| crystal | space group | system | method | remark | result |
|---|---|---|---|---|---|
| cubic Fe$_{4}$C | Pm$\bar{3}$m, #221 | spin-polarized, FM | rSCAN | - | average DOS within approximately ±0.4 eV of the Fermi level 0.786 states/eV per atom; degree of spin polarisation around E$_{F}$ -37.02 %; largest local spin magnetic moment μ$_{spin}$ 3.114 Bohr magnetons |
| monoclinic Nb$_{3}$TiO$_{8}$ | C2/m, #12 | - | DFT (PBE) | - | average DOS within approximately ±0.4 eV of the Fermi level 0.543 states/eV per atom; degree of spin polarisation around E$_{F}$ 9.10 % |
| trigonal TaW$_{3}$S$_{4}$Se$_{4}$ | P3m1, #156 | [1$\bar{1}$00]–[11$\bar{2}$0] shear strain: +2.4% | GFN1-xTB (tight binding) | - | average DOS within approximately ±0.4 eV of the Fermi level 0.289 states/eV per atom; E(ε) − E(0) 2.327 meV atom⁻¹; shear stress 1.759 GPa |
| trigonal Zr$_{6}$CN$_{5}$ | P$\bar{3}$m1, #164 | - | LAK | - | average DOS within approximately ±0.4 eV of the Fermi level 0.295 states/eV per atom |
| orthorhombic VHf$_{7}$Si$_{8}$ | Pmmm, #47 | - | DFT (r2SCAN) | - | average DOS within approximately ±0.4 eV of the Fermi level 0.484 states/eV per atom |
| NbPt3S6Se2 | P2/m | - | LDA (VWN) | doubtful | average DOS within approximately ±0.4 eV of the Fermi level 0.366 states/eV per atom |
| rhombohedral Zr$_{3}$TiZn$_{8}$ | R3m, #160 | +2.25% uniaxial deformation along [0001] | DFT (r2SCAN) | - | average DOS within approximately ±0.4 eV of the Fermi level 0.967 states/eV per atom; E(ε) − E(0) 3.473 meV atom⁻¹; axial stress under uniaxial loading (tensile positive) 3.280 GPa |
| trigonal AuCuSn$_{2}$ | P3m1, #156 | -2.4% equibiaxial strain in (0001) | r2SCAN+D3(BJ) | - | average DOS within approximately ±0.4 eV of the Fermi level 0.314 states/eV per atom |
| AsAl3B4N8 | Pmm2 | - | PBE+D3(BJ) | - | average DOS within approximately ±0.4 eV of the Fermi level 0.272 states/eV per atom |
| Hf6CN5 | C2/m | - | DFT (LDA) | - | average DOS within approximately ±0.4 eV of the Fermi level 0.260 states/eV per atom |
| orthorhombic B$_{2}$NSb | Amm2, #38 | at the lattice parameters of B$_{2}$NAs | rVV10 | - | average DOS within approximately ±0.4 eV of the Fermi level 0.189 states/eV per atom |
| Hf3SnSe8 | P-3m1 | +1.6% biaxial strain in the (0001) plane | r2SCAN+D3(BJ)-ATM | - | average DOS within approximately ±0.4 eV of the Fermi level 0.137 states/eV per atom; E(ε) − E(0) 5.136 meV atom⁻¹; mean in-plane stress σ$_{∥}$ (positive = tensile) 1.986 GPa |
| trigonal Bi$_{2}$SbSe$_{3}$ | P3m1, #156 | at the lattice parameters of Bi$_{2}$SbTe$_{3}$ | PBE+D3(BJ) | - | average DOS within approximately ±0.4 eV of the Fermi level 0.143 states/eV per atom |
| BaMo6S8 | R-3 | +0.8% biaxial strain in the (0001) plane | DFT (PBEsol) | doubtful | average DOS within approximately ±0.4 eV of the Fermi level 0.485 states/eV per atom |
| hexagonal ZrCo$_{6}$Ge$_{3}$Si$_{3}$ | P$\bar{6}$m2, #187 | +1.6% uniaxial deformation along [1$\bar{1}$00] | DFT (LDA) | - | average DOS within approximately ±0.4 eV of the Fermi level 0.671 states/eV per atom; E(ε) − E(0) 2.851 meV atom⁻¹; axial stress under uniaxial loading (tensile positive) 4.772 GPa |
| trigonal TaWCrC | P3m1, #156 | - | WC | - | average DOS within approximately ±0.4 eV of the Fermi level 0.796 states/eV per atom |
| Ba3Mo2O7 | I4/mmm | - | DFT (r2SCAN) | - | average DOS within approximately ±0.4 eV of the Fermi level 0.369 states/eV per atom |
| hexagonal MoFeCo$_{2}$P$_{2}$ | P$\bar{6}$2m, #189 | +1% uniaxial deformation along [0001] | DFT (PBE) | - | average DOS within approximately ±0.4 eV of the Fermi level 0.751 states/eV per atom; degree of spin polarisation around E$_{F}$ -18.76 %; largest local spin magnetic moment μ$_{spin}$ 1.825 Bohr magnetons; E(ε) − E(0) 0.988 meV atom⁻¹; axial stress under uniaxial loading (tensile positive) 2.600 GPa |
| orthorhombic Ti$_{3}$Hf$_{2}$Zr$_{3}$Si$_{8}$ | Pmm2, #25 | at the lattice parameters of Ti$_{3}$Hf$_{2}$Nb$_{3}$Si$_{8}$ | DFT (PBE) | - | average DOS within approximately ±0.4 eV of the Fermi level 0.533 states/eV per atom |
| tetragonal TiTa$_{3}$Co$_{8}$ | P$\bar{4}$m2, #115 | - | DFT (PBE) | - | average DOS within approximately ±0.4 eV of the Fermi level 1.387 states/eV per atom; degree of spin polarisation around E$_{F}$ -11.59 %; largest local spin magnetic moment μ$_{spin}$ 0.337 Bohr magnetons |
| trigonal WSiC$_{2}$ | P3m1, #156 | -1.5% strain along [11$\bar{2}$0], no Poisson relaxation | DFT (PBE) | - | average DOS within approximately ±0.4 eV of the Fermi level 0.333 states/eV per atom |
| rhombohedral Pd$_{2}$Ni$_{5}$ | R$\bar{3}$m, #166 | spin-polarized, FM | DFT (PBEsol) | doubtful: the average over energy may be far from the value at the Fermi level itself, and can even change the other way | average DOS within approximately ±0.4 eV of the Fermi level 1.503 states/eV per atom |
| tetragonal ZrV$_{2}$H$_{4}$ | I4$_{1}$/a, #88 | - | DFT (PBEsol) | - | average DOS within approximately ±0.4 eV of the Fermi level 0.509 states/eV per atom |
| monoclinic CoNi$_{3}$Si$_{8}$ | C2/m, #12 | +1.5% uniaxial deformation along [010] | DFT (LDA) | - | average DOS within approximately ±0.4 eV of the Fermi level 0.200 states/eV per atom |
| hexagonal Sr$_{2}$Ag$_{5}$Zn$_{5}$ | P6mm, #183 | - | RPBE | doubtful | average DOS within approximately ±0.4 eV of the Fermi level 0.483 states/eV per atom |
| monoclinic Ti$_{4}$Ni$_{4}$GeSi$_{3}$ | Pm, #6 | - | DFT (r2SCAN) | - | average DOS within approximately ±0.4 eV of the Fermi level 0.468 states/eV per atom |
| tetragonal ScCd$_{2}$ | I4$_{1}$/amd, #141 | - | revPBE | - | average DOS within approximately ±0.4 eV of the Fermi level 0.841 states/eV per atom |
| Nb2TiVO8 | Cm | -1.6% biaxial strain in the (001) plane | DFT (PBEsol) | - | average DOS within approximately ±0.4 eV of the Fermi level 0.382 states/eV per atom; degree of spin polarisation around E$_{F}$ 63.94 %; largest local spin magnetic moment μ$_{spin}$ 1.218 Bohr magnetons; E(ε) − E(0) 6.566 meV atom⁻¹; mean in-plane stress σ$_{∥}$ (positive = tensile) -5.423 GPa |
| monoclinic Gd$_{2}$Ru$_{3}$Fe$_{3}$Si$_{4}$ | P2/m, #10 | - | revPBE+U | - | average DOS within approximately ±0.4 eV of the Fermi level 0.802 states/eV per atom; degree of spin polarisation around E$_{F}$ -36.63 %; largest local spin magnetic moment μ$_{spin}$ 7.002 Bohr magnetons |
| trigonal Nb$_{2}$CN | P$\bar{3}$m1, #164 | P$\bar{3}$m1 atomic arrangement with 8% mixed pairs | DFT (r2SCAN) | - | average DOS within approximately ±0.4 eV of the Fermi level 0.369 states/eV per atom |
| orthorhombic SnGeTe$_{4}$ | Cmc2$_{1}$, #36 | -0.75% equibiaxial strain in (010) | DFT (LDA) | - | average DOS within approximately ±0.4 eV of the Fermi level 0.406 states/eV per atom |
| orthorhombic TaNb$_{5}$P$_{6}$ | Imm2, #44 | -1.2% equibiaxial strain in (010) | DFT (PBE) | - | average DOS within approximately ±0.4 eV of the Fermi level 0.245 states/eV per atom; E(ε) − E(0) 4.709 meV atom⁻¹; mean in-plane stress σ$_{∥}$ (positive = tensile) -3.844 GPa |